Simulation summary

## trigonal Ni3AuInBi (space group P3m1, No. 156), (11-20)-oriented surface, film thickness 6.6 Å
PBEsol results
D(E) averaged from about 0.2 eV below to about 0.2 eV above EF: 0.708 states/eV per atom

## rhombohedral ScTlTe2 (space group R-3m, No. 166), substitutional bromine on the tellurium site (Br(Te)), 1/14 substitution
r2SCAN+SOC results
remark: doubtful: it includes the strain energy of another functional's geometry
ΔE_sub: -0.18 eV

## A-type diplutonium trioxide, neutral oxygen vacancy (V(O)) (4-fold site), 30-site supercell
HSE06 results
net spin magnetisation per cell: 62 μB
largest single-site spin moment (m_max): 4.428 μB

## orthorhombic BaAgPdZn2 (space group F222, No. 22)
MS1 results
calculated VBM–CBM gap: 0.00 eV

## orthorhombic TaIr (space group Pmma, No. 51), substitutional tungsten on the tantalum site (W(Ta)) (site 1 of 2), 1/12 substitution
MS-PBEl results
D(E) averaged from about 0.4 eV below to about 0.4 eV above EF: 0.709 states/eV per atom

## monoclinic Sn3GeS3Se5 (space group Pm, No. 6), substitutional tellurium on the selenium site (Te(Se)) (site 1 of 5), 1/10 substitution
HSE06+D3(BJ) results
calculated largest gap near EF: 0.655 eV
calculated E_gap (HOMO-LUMO): 0.655 eV

## Ti5Mo3N4 (space group Pmm2), W substituting for Mo (site 1 of 3), 1 in 6
HSE06 results
D(E) averaged from about 0.4 eV below to about 0.4 eV above EF: 0.371 states/eV per atom

## Sc3AgIn2 (space group P-3m1)
LDA results
remark: doubtful: it includes the strain energy of another functional's geometry
heat of formation: -0.45 eV/atom